tetragonal intermetallic Zr4CoPd(1 0 1) surface in P4/mcc, 4.1 Å thick layer by SG4 => theoretical bandgap energy 0.0 eV